Simulation summary

* monoclinic ZrO2(-111), initially bare, with O replaced by 2 Cl at 3.0 per nm², recoil ejection of Zr from the surface, kick along the outward normal to the Zr atom, which has 4 Zr-O and 2 Zr-Cl bonds to the surface and lies 2.35 Å below the highest atom, 1.33 nm² cell at 0 K, one trajectory after a recoil of 20.5 eV, the departing fragment being the kicked atoms with any ligands that hung on them, less any that have broken away: r2SCAN molecular dynamics (remark: may be off, as the trajectory didn't conserve energy well) force pulling the departing fragment back (at 112.32 fs) -0.15 eV/Å, force pulling the departing fragment back (at 172.08 fs) 4.91 eV/Å, force pulling the departing fragment back (at 208.84 fs) 3.10 eV/Å, force pulling the departing fragment back (at 244.15 fs) 1.28 eV/Å, force pulling the departing fragment back (at 285.1 fs) 1.98 eV/Å
* single B atom on a freestanding 1H-WS2 monolayer with one S vacancy in the top surface, at the maximum of the minimum-energy path through the sheet: r2SCAN+rVV10 (remark: bonds of the sheet break open) harmonic wavenumber of the guest with the sheet held still (highest mode) 946 cm-1, harmonic wavenumber of the guest with the sheet held still (2nd highest mode) 553 cm-1, harmonic wavenumber of the guest with the sheet held still (3rd highest mode) 411 cm-1
* Σ5 (001) twist grain boundary in fcc Ag: PBEsol + Landauer transport (remark: the same calculation in r2SCAN missed its lab check) specific resistance 0.204 fΩ m², mean electron reflection probability 14.8 %, Landauer conductance per area 0.7251 ×10¹⁵ S/m²
* InAlP2 (P-4m2) doped with tin to 3.4×10²⁰ cm⁻³ (3.12% of the indium sites), ordered alloy, periodically repeated neutral dopants, lattice constants fixed at the undoped r2SCAN values, no SOC: TASK on r2SCAN geometries (remark: not checked against measurements; its carriers are neither clearly free nor bound) energy of the conduction valley at 0.21 of the way from Γ to Z relative to the band edge (undoped host) 0.109 eV, energy of the conduction valley at R relative to the band edge (undoped host) 0.103 eV, change on doping in the energy of the conduction valley at R relative to the band edge 0.078 eV
* wurtzite BeO (space group P6_3mc), substitutional F on the O site, N↑ − N↓ equivalent to 0 μB at q = -1 and 1 μB at q = -2: DD-r2SCAN (remark: one charge is never the lowest (negative U); such values missed their lab check) vertical photoionization energy (electron release from charge -2) 3.10 eV, vertical emission energy if radiative (hole capture at charge -2) 8.62 eV
* rutile GeO2, substitutional Os on the Ge site, lowest formation energy configuration for each q: r2SCAN (remark: the spin is unsure; not checked against measurements) transition level above valence band (+2/+1) 0.33 eV, pressure coefficient of the transition level's height above the valence band (+2/+1) 2 meV/GPa, pressure coefficient of the transition level's depth below the conduction band (+2/+1) 49 meV/GPa
* reaction 5 Ti(CH3)2Cp2(g) + 13 SiH4(g) → Ti5Si3(s) + 10 cyclo[CH(SiH3)CHCHCHCH](g) + 5 C2H4(g) + 16 H2(g): ωB97M(2) with measured sublimation enthalpies and rev-vdW-DF2's formation energy of the solid (remark: the same calculation in ωB97M-V missed its lab check) reaction enthalpy at 298 K 6.93 eV
* ZrN (space group Fm-3m), interstitial Be: r2SCAN Bader charge of Be 1.65 e, magnetic moment of Be 0 μB, relaxation volume 7.7 Å³, shortest Be-N distance 1.78 Å, shortest Be-Zr distance 2.27 Å
* amorphous HfO2 on amorphous InGaZn4O7, O atom (bonded to 1 H at 1.01 Å, 1 Zn at 1.99 Å and 2 Hf at 2.13 to 2.66 Å; bonded to the added H; 0.4 Å into the amorphous HfO2 from the interface) at a Zn vacancy with added H (charge -1; 1.4 Å into the amorphous InGaZn4O7 from the interface) in a stack: PBEsol ΔSCF on HSE06 geometries (remark: atoms' shifts narrowly missed their lab check; one small model of the interface; includes a wider rearrangement of the stack; the passivant doesn't stay bonded at the defect) core-level O 1s binding-energy shift (relative to the mean line inside the amorphous HfO2 without the defect) 1.09 eV, initial-state part of the O 1s shift (relative to the mean line inside the amorphous HfO2 without the defect) 0.66 eV, final-state (screening) part of the O 1s shift (relative to the mean line inside the amorphous HfO2 without the defect) 0.43 eV
* adlayer of Me-amd on Al-terminated Ni2Al3(10-11), 1.93 nm² cell, Me-amd: N,N'-dimethylacetamidinate: r2SCAN+rVV10//rev-vdW-DF2 (remark: not checked against measurements; a forced packing, past saturation) mean formation energy per adsorbate (4.1 per nm², against CH4(g), NH3(g) and H2(g)) 3.39 eV
* triclinic ordered GeSe0.25S0.75 (space group P-1), substitutional C on the Ge site, ordered alloy, Wyckoff site 2i with 2 S and 1 Se neighbors at an average distance of 2.47 Å, chemical potentials of the pure elements: HSE06 (remark: not checked against measurements) formation energy with Fermi level at valence band top (charge -2) 6.28 eV
* an SnS-type monolayer of GeTe, relaxed from a polar start: r2SCAN (remark: not checked against measurements; another form is lower than the polar one) theoretical band gap 1.04 eV
* aqueous conversion of [Zr(C9H6NO)(OH)(H2O)4]²⁺ (distorted pentagonal bipyramidal, singlet, ligand bound by 1 phenolic O and 1 ring N) to [Zr(C9H7NO)(OH)2(H2O)4]²⁺ (pentagonal bipyramidal, singlet, ligand bound by 1 phenolic O, protonated at ring N), balanced by liquid water; ligand, in any protonation state: 8-hydroxyquinolinate: ωB97M-V/SMD//B3LYP-D4 with no outer waters (remark: not checked against measurements) standard Gibbs energy change at 25 °C 12.7 kJ/mol
* 4H-SiC (space group P63mc), N on C's site next to S on C's site, 4H polytype, charge 0, spin 1/2, on the hexagonal site of C and the quasi-cubic site of C, about Cs symmetry, nucleus: Si with 4 C at 1.88 to 1.90 Å, 2.75 Å from the atom with the most spin: PBEsol on HSE06 geometries (remark: probably depends on the cell's size; rough, as it's sensitive to the k-mesh; the isotropic part lacks core polarization) isotropic ²⁹Si hyperfine coupling a -30.2 MHz, axial ²⁹Si hyperfine coupling b (A∥ = a + 2b) -1.79 MHz
* adsorbed HF on the silicon-terminated (111) surface of C54-phase TiSi2 already bearing 15.4 fluorine adatoms per square nanometer, 1.36 nm² of surface per periodic cell: rev-vdW-DF2 (remark: the surface itself rearranges; the layer rearranges into a lower form than its reference; the layer has a lower arrangement that the search missed; may include a further rebuilding of the surface) net Bader charge on the adsorbate -0.01 e, work function change on adsorption 0.04 eV, highest harmonic wavenumber of the adsorbate 3721 cm-1
* interstitial hydrogen close to the interface of nitridated SiO2 on the polar faces of 4H-SiC, 4.7 Å into the 4H-SiC from interface 2, the C face, (000-1), of 4H-SiC against nitrided SiO2, bonded to 1 C at charge +1, bonded to 4 Si at charge -1: HSE06 (remark: one site in one model; a metastable level; its depth differs with its charge; this method missed its lab check; includes rebonding) vertical level above valence band of 4H-SiC (charge 0 to -1) 2.00 eV, relaxation energy after the vertical transition (charge 0 to -1) 0.72 eV, vertical level above valence band of 4H-SiC (charge -1 to 0) 0.61 eV, relaxation energy after the vertical transition (charge -1 to 0) 0.68 eV, mass-weighted displacement ΔQ between the charge states (0/-1) 4.1 amu^½ Å
* the reaction SiH2I2* → SiHI2* + H* on Ni/Si-terminated NiSi(111) precovered with 1.3 iPr-amd per nm², 1.54 nm² cell, iPr-amd: N,N'-diisopropylacetamidinate: RPBE//rev-vdW-DF2 (remark: not checked against measurements; an adsorbed state may be short-lived) reaction energy (each species adsorbed separately) -0.29 eV
* a-InZnO (In:Zn = 1:5), O atom (neighbours Zn at 1.91 Å (which has 4 O), In at 2.08 Å (6 O), In at 2.13 Å (6 O)), quenched sample no. 5, free of defects, convolved with a 1 eV broadening function, energies calibrated on the observed peak of ZnO: LAK with a full core hole on r2SCAN geometries (remark: not checked against measurements; a learned potential made the glass) peak cross-section of the O K-edge absorption (1st of 3 peaks) 0.87 Mb, peak cross-section of the O K-edge absorption (2nd of 3 peaks) 0.89 Mb, peak cross-section of the O K-edge absorption (3rd of 3 peaks) 0.35 Mb
* isolated Al adatom on Al(111) with 0.25 ML of Cu substituted into the surface layer: transition-state theory on RPBE with r2SCAN+rVV10's prefactor (remark: not checked against measurements; the added element's arrangement is assumed) rate per path of hopping in the easiest direction (25 °C) 4500 s⁻¹, rate per path of hopping in the easiest direction (100 °C) 320000 s⁻¹, rate per path of hopping in the easiest direction (250 °C) 4.1e+07 s⁻¹, rate per path of hopping in the easiest direction (400 °C) 6e+08 s⁻¹
* the aqueous cleavage of the Hf-O bond of HfF3-OSi(OH)3 (a cluster model of a silicate of Hf) by H3PO4, 3 further explicit waters, etchant at 1 mol/L, a path on which the metal first binds the new group: ωB97M-V/SMD//B3LYP-D4 (remark: this method missed its lab check; includes the metal's uptake of water; the metal may hold too few waters; forms with a further bridge, which can be much lower, were left out) electronic energy of the first transition state relative to the separated reactants (Hf-O forms) -122.7 kJ/mol
* Nb2N (space group P-31m), interstitial Cl, another low site, Cl next to 6 Nb and 1 N, host N displaced off the lattice sites, 2.07 Å from the nearest ideal Nb site: r2SCAN (remark: not checked against measurements; the lowest interstitial has a host atom off its site, which may take a high barrier to reach) relative energy (above r2SCAN's most stable site, which has Cl next to 6 Nb and 1 N, host N displaced off the lattice sites; without zero-point energy) 0.07 eV
* (101)-oriented α-cristobalite SiO2 with 4.9 single surface silanol groups per square nanometer, etch step (*NH)SiF(CH3)2 + HF(g) + NH3(g) → *NH2 + NH3(g) + SiF2(CH3)2(g) (HF breaking the last Si-N back bond, with NH3 as the proton's relay), computational cell spanning 1.63 nm² in the surface plane: transition-state theory on HSE06-D3(BJ)//r2SCAN+rVV10 with a ωB97M-V cluster correction (remark: r2SCAN+rVV10 missed its lab check on barriers; a higher saddle may lie on the way; a proton is already shared or passed in the adsorbed state; the products lie above the transition state) log10 of the rate constant of crossing the barrier in s⁻¹ (from the adsorbed state, 25 °C) 3.6, log10 of the rate constant of crossing the barrier in s⁻¹ (from the adsorbed state, 250 °C) 7.9, log10 of the rate constant of crossing the barrier in s⁻¹ (from the adsorbed state, 600 °C) 10.3
* cubic In2O3, substitutional Hf on the In site complexed with an In vacancy, charge -1, spin 1/2, on the In site with 6 O at a mean 2.18 Å and the In site with 6 O at a mean 2.19 Å, about C1 symmetry, nucleus: In with 6 O at 2.10 to 2.27 Å, 2.22 Å from the atom with the most spin: r2SCAN on HSE06 geometries (remark: this charge is never the stable one; the sign means little, as η is near 1) quadrupole coupling eQVzz/h of ¹¹⁵In 171 MHz
* β-Si3N4(0001) (NH2: 6.0 nm⁻², NH: 6.0 nm⁻²), band of the antisymmetric N-H stretch of weakly hydrogen-bonded NH2 bonded to Si (5 modes per cell) at the reacting site after the step N-H* + MoF6 → N-MoF5* + HF, cell covering 1.5 square nanometres: r2SCAN+rVV10 (remark: such values missed their lab check in r2SCAN+rVV10; other bonds also changed, which the equation doesn't show; the product may have lower forms; rough for a hydrogen-bonded group) anharmonic wavenumber (Morse estimate) 3451 cm-1
* clean α-Al2O3(1-102) slab, O atom (bonded to H and C, and to Al of the surface; donating an H bond to O) of intact adsorbed MeOH, adsorption density 0.82 nm⁻²: r2SCAN+rVV10 bond length O-H 1.03 Å, bond length O-C 1.44 Å, bond length O-Al (to the surface) 1.91 Å, hydrogen-bond length from H to its acceptor (donated to O) 1.57 Å, height above the adsorbate-free surface's top heavy atom 1.4 Å
* a-InGaO (In:Ga = 1:2), O atom (bonded to 2 In and 1 Ga; 2.78 Å from the defect) at an O vacancy (charge +2; the missing O was bonded to 3 In and 1 Ga; nearest metals Ga at 2.3 Å, In at 2.3 Å, In at 2.4 Å, In at 2.7 Å and Ga at 2.9 Å): r2SCAN (remark: such values missed their lab check; a learned potential made the glass) quadrupole coupling C_Q of ¹⁷O 6.39 MHz, field-gradient asymmetry η 0.84
* atomic Cl adsorbed on Co/Si-terminated CoSi(100) precovered with 3.4 CO per nm², 1.17 nm² cell: optB88-vdW//rev-vdW-DF2 (remark: the same calculation in rev-vdW-DF2 missed its lab check on clean surfaces) adsorption energy (negative if bound) -3.50 eV, change in adsorption energy from the clean surface (positive if weaker) -0.09 eV
* tetragonal Al3Ta (space group I4/mmm), cleavage fracture on (110) planes, D022 structure, with a stepped cut in a cell of 5.42 × 8.50 Å: PBEsol on rescaled r2SCAN geometries (remark: not checked against measurements) relaxed work of separation (both faces together, for the lowest structure found in r2SCAN) 4.11 J/m²
* tetragonal ZrSiO4 (space group I4_1/amd), substitutional La on the Zr site complexed with an O vacancy, charge 0, spin 1/2, about Cs symmetry, nucleus: Zr with 7 O at 2.06 to 2.26 Å, 3.17 Å from the atom with the most spin: DD-PBE0 on HSE06 geometries (remark: this charge is never the stable one; the isotropic part is numerically unsure by about 3 MHz; the isotropic part lacks core polarization) isotropic ⁹¹Zr hyperfine coupling a 4.99 MHz
* otherwise clean AlAs(001)-c(4×4)β, reaction C(CH3)3* → H* + CH2C(CH3)2(g) (β-hydride elimination; the group's β H atom goes to a surface As atom that is two bonds from its site) at the two atoms of one dimer (As-C(CH3)3 and bare As), central member of a block of dimers, supercell area 1.28 nm²: r2SCAN+rVV10 (remark: the saddle covers only part of the step) zero-point correction to the activation barrier -0.23 eV
* a-InZnO (In:Zn = 2:1), In atom (neighbours O at 2.06, 2.07, 2.13, 2.17 and 2.30 Å; nearest metal In at 3.19 Å; 2.55 Å from the defect) at interstitial H (charge +1; as a hydroxyl; nearest metals In at 2.6 Å, In at 2.6 Å, In at 2.9 Å, In at 3.4 Å and In at 3.5 Å): HSE06 ΔSCF on r2SCAN geometries (remark: not checked against measurements; a learned potential made the glass; without the cell's charged background, about 0.2 eV higher per unit of positive charge) core-level In 3d binding-energy shift (relative to its element's mean in the defect-free film) -0.13 eV
* RuSi (space group Pm-3m), dissolved Hf, rich limits set by the pure elements or spontaneous vacancies, ignoring other compounds: RPBE on r2SCAN geometries (remark: the same calculation in r2SCAN missed its lab check) equilibrium activation energy of diffusion by Si vacancies, from its most stable site (Ru-rich) 3.38 eV, equilibrium activation energy of diffusion by Si vacancies, from its most stable site (Si-rich) 3.85 eV